Within r²SCAN+rVV10, Rb2KInCl4 in P2/m is found to have a per-atom electron population of the occupied Rb(4p) states of 6.0, an occupied Rb 4p band center relative to the valence band maximum of -9.95 eV, a per-atom electron population of the occupied K(3p) states of 6.0, an occupied K 3p band center relative to the valence band maximum of -12.60 eV, a per-atom electron population of the occupied In(5s) states of 1.9 and an occupied In 5s band center relative to the valence band maximum of -2.00 eV.

Within r²SCAN, Ti2CoAs in P21/m is found to have a V/N of 15 Å³/atom.

TiPt5Zn2 in I4/mmm was studied in r²SCAN, where its intensity reflection coefficient at 450 nm equals 60 %, its intensity reflection coefficient at 550 nm equals 62 %, its intensity reflection coefficient at 633 nm equals 65 % and its intensity reflection coefficient at 650 nm equals 65 %.

Within r²SCAN+rVV10, C16H12N2O5Zn in P2_1 is found to have a shear modulus μ of 5.3 GPa, an elastic modulus of 14.2 GPa, a Poisson's ratio (μ) of 0.33, a ρ of 1.79 g/cm^3, a modulus of hydrostatic compression of 11.9 GPa and an A^U of 7.4.

HgSiSe3 in P-1 was studied in r²SCAN+rVV10, where its energy spacing of the two uppermost valence bands equals 0.31 eV.

K2B4O5(OH)4·H2O in P-1 was studied in r²SCAN, where its ΔE_f equals -2.0 eV per atom.

CsYbCoO3 in Cmcm was studied in HSE06, where its computed smallest valence-to-conduction band separation at the same k-point equals 3.53 eV.

Within r²SCAN, Cr4Mn2Al3C3 in C2/c is found to have a free-carrier plasma frequency of 1.42 eV, an rms band velocity at the Fermi level of 1.75 ×10⁵ m/s, a ρ_0λ product of 50.0 ×10⁻¹⁶ Ω m², a minimum plasma frequency of 0.59 eV, a ħω_p (max) of 1.71 eV and a ρ_0λ along the best axis of 36.0 ×10⁻¹⁶ Ω m².